Computed values

HSE06 with spin–orbit coupling run on substitutional Ga on Si site 2 (1 Ti, 2 Ge and 2 Si neighbors) in plane 1 of the amorphous Ti0.33(Si,Ge)0.67/Si0.5Ge0.5 interface (sample 2) finished: segregation energy relative to the bulk = -0.53 eV, electron SBH shift = 0.120 eV
r²SCAN (VASP, free layers: 2, k points: 12, layers: 4) run on O/Re/Cu/Re(0001) finished: ΔE_ads(O, θ = 1/4 ML) = -3.74 eV, perpendicular stretch frequency ν_⊥ of O adatoms at 1/4 ML = 523 cm^-1
CCSD(T) (PySCF, basis: cc-pV(T+d)Z) run on formation of H3C–B(OCH3)–SiH3 from B(OCH3) and H3C–SiH3 by insertion finished: singlet–triplet splitting of the attacking species = 288.50 kJ mol⁻¹
r²SCAN (VASP, unrelaxed) run on a-Ti0.50Si0.50/Si (contact sample 7, dopant: In_Si, plane 3, site 1, NN: 4 Si) finished: segregation energy relative to the bulk = -0.71 eV, electron SBH shift = 0.429 eV
BEEF-vdW (VASP, free layers: 2, k points: 12, layers: 4) run on O2 on a monolayer of Rh on Ru(0001), with oxygen at 3/4 ML finished: energy barrier for O2 dissociation = 1.32 eV, O2 dissociative adsorption energy E_ads = -0.56 eV, surface work function φ prior to O2 adsorption = 6.69 eV
a tunnelling model on r²SCAN (VASP, relaxed) run on S-on-Si defect in atomic layer 4 (site 6, next to 4 Si atoms) of the Si/amorphous Ti0.50Si0.50 junction, wide sample 8 finished: log₁₀ of the contact resistance-area product in Ω·cm² = -9.40
the mean of r²SCAN and BEEF-vdW run on oxygen on a monolayer of Ru on Re(0001) finished: ΔE_ads(O, θ = 1/4 ML) = -2.96 eV, O adsorption energy (θ = 1/4 → 1/2 ML) = -2.24 eV, adsorption energy of oxygen on increasing the coverage from 1/2 to 1 ML = -1.77 eV, Δφ(θ = 1/4 ML) = 0.54 eV, perpendicular stretch frequency ν_⊥ of O adatoms at 1/4 ML = 478 cm^-1, energy change ΔE for reversing the order of the top two layers beneath an oxygen adlayer = -0.10 eV/atom
r2SCAN meta-GGA run on Σ3(112) GB in Mo with S segregated to the large-volume substitutional site in a 2-fold supercell finished: average segregation energy per defect = -1.05 eV, GB energy = -0.0100 J/m2, excess volume V_ex = 0.588 Å, specific grain boundary resistance = 1.129 fΩ m²
r2SCAN meta-GGA run on B for Si in plane 3 (site 1, with 1 Ge and 3 Si as neighbours) at a contact of amorphous Ti0.50(Si,Ge)0.50 on Si0.5Ge0.5, sample 13 finished: dopant-induced volume change ΔV = -14.7 Å^3, E_res after dopant removal = 0.00040 eV, magnitude of the residual volume change after removing the dopant = 0.080 Å^3
CCSD(T) at the basis limit run on formation of Cl2HSi–SiHCl–Cl by insertion of SiHCl into Cl2HSi–Cl finished: well depth of the reactant complex = 16.44 kJ mol⁻¹, ΔE‡_ins = 13.31 kJ mol⁻¹, ΔE_rxn = -179.72 kJ mol⁻¹
HSE06 (CP2K, on relaxed structures, arrangements: 3, mesh: 1, relaxer: hse06) run on B hopping along Si³⁺-NH(for O)-Si⁴⁺ at a Si(110)/SiO2 interface, model E (across 2: Si-O-Si 121°) with charge +1 finished: energy difference for the hop (final minus initial) = -0.230 eV
HSE06 hybrid DFT run on S hopping along Si⁰-Si²⁺-O at a Si(110)/SiO2 interface, model C (entry 10: Si-Si 2.40 Å, Si-O-Si 135°) finished: formation energy with respect to the atom in crystalline silicon = -1.26 eV, energy difference for the hop (final minus initial) = 1.70 eV, migration barrier height ΔE_m = 2.78 eV
r²SCAN (our DFT code, on a learned potential's structure, grain ang: 15, mesh ang: 32, relaxed ang: 10) run on Cl-doped W Σ9(114) GB (configuration 2, dopant in place of the host atom with large free volume) finished: average segregation energy per defect = -2.36 eV
r2SCAN meta-GGA run on S-doped a-Ti0.50(Si,Ge)0.50/Si0.5Ge0.5 contact (sample 4, dopant on Ge site 9 of the film, next to 5 Ti, 1 Ge and 2 Si) finished: dopant-induced volume change ΔV = -2.52 Å^3, E_res after dopant removal = -0.0011 eV, magnitude of the residual volume change after removing the dopant = 1.0 Å^3
CCSD(T) at the basis limit run on formation of H3Si–C(OH)2–SiH3 from C(OH)2 and H3Si–SiH3 by insertion finished: ΔE‡_ins = 66.43 kJ mol⁻¹, ΔE_rxn = -134.38 kJ mol⁻¹
CCSD(T) (PySCF, basis: cc-pV(T+d)Z) run on the insertion of GaCl into H3CH2Si-OH finished: well depth of the reactant complex = 31.66 kJ mol⁻¹
r²SCAN (CP2K, on a learned potential's structure, mesh ang: 28, transmission mesh ang: 130) run on a (10-15) grain boundary in Ru with O in hole 1 and C for its roomy atom and S for its tight atom finished: specific grain boundary resistance = 0.947 fΩ m²
r²SCAN (our DFT code, on a learned potential's structure) run on a Σ3 twist (110) grain boundary in W with N for its tight atom finished: specific grain boundary resistance = 1.721 fΩ m²
r²SCAN (VASP, on a learned potential's structure, mesh: 2) run on Si atom jump along Si(0)–Si(2+)–O (entry 20, d(Si–Si) = 2.36 Å, θ(Si–O–Si) = 139°) in Si(001)/SiO2 interface model A finished: formation energy with respect to the atom in crystalline silicon = 4.71 eV
HSE06 (VASP) run on oxygen adsorbed on a single atomic layer of ruthenium over platinum on palladium (111) subjected to +0.8% strain finished: ΔE_ads(O, θ = 1/4 ML) = -3.40 eV, Δφ(θ = 1/4 ML) = -0.27 eV
HSE06 with spin–orbit coupling run on P for Si in the film (site 11, with 8 Ti and 1 Si as neighbours) at a contact of amorphous Ti0.50Si0.50 on Si, sample 14 finished: segregation energy relative to the bulk = -1.35 eV, electron SBH shift = -0.023 eV
r²SCAN (our DFT code, on VASP's structure, k points: 4) run on Al for Si in plane 2 (site 3, with 4 Si as neighbours) at a contact of amorphous Ni0.50Si0.50 on Si, sample 4 finished: segregation energy relative to the bulk = -0.21 eV, electron SBH shift = 0.166 eV
HSE06 (VASP, on a learned potential's structure, mesh: 2) run on B jump along Si(0)-Si(II)-O in model E of the Si(110)–SiO2 interface with a net charge of +1 (entry no. 30, Si-Si distance 2.35 Å, Si-O-Si angle 138°) finished: energy difference for the hop (final minus initial) = -1.73 eV
r²SCAN (VASP, relaxed, arrangements: 3) run on Ge hopping along Si²⁺-O-C(for Si³⁺) at a Si(110)/SiO2 interface, model D (across 12: Si-O-Si 134°) finished: formation energy with respect to the atom in crystalline silicon = 2.42 eV
MP2 (PySCF) run on formation of H3Si–InCl–SiH3 from InCl and H3Si–SiH3 by insertion finished: singlet–triplet splitting of the attacking species = 343.40 kJ mol⁻¹
kinetic Monte Carlo on r²SCAN (VASP) run on O-covered Ti(0001) prepared by dosing 10 L of O2 at 450 K finished: oxygen surface coverage = 0.24 ML
HSE06 hybrid DFT run on C migration along O-Si⁴⁺-O at the Si(001)/SiO2 interface under +4.0% strain (model B, around site 32, Si-O-Si angles 157° and 152°) finished: formation energy with respect to the atom in crystalline silicon = 3.72 eV, energy difference for the hop (final minus initial) = 0.490 eV
PET-MAD (a learned potential, grain ang: 18, relaxed ang: 12) run on Σ27(115) copper grain boundary with oxygen replacing the host atom at the spacious site in a cell enlarged by a factor of 3 finished: average segregation energy per defect = 0.0300 eV, excess volume V_ex = 0.528 Å
r²SCAN (VASP, relaxed, arrangements: 3, force limit: 0.015) run on amorphous SiO2 cell of charge +1 with a single oxygen vacancy and P migrating via Si³⁺–O–Si⁴⁺ (crossing no. 4, θ(Si–O–Si) = 119°) finished: energy difference for the hop (final minus initial) = 0.500 eV
CCSD(T) at the basis limit run on the insertion of CF2 into H3Si-Br finished: ΔE‡_ins = 43.06 kJ mol⁻¹, ΔE_rxn = -91.76 kJ mol⁻¹
r²SCAN (VASP, on a learned potential's structure) run on O hopping along O-Si⁴⁺-O in large amorphous SiO2, model E (around 130: Si-O-Si 131° and 149°) at -2.2% strain finished: migration barrier height ΔE_m = 2.62 eV
r²SCAN (CP2K, on a learned potential's structure, mesh ang: 27, transmission mesh ang: 130) run on Σ9(221) interface in a bicrystal of copper finished: specific grain boundary resistance = 0.246 fΩ m²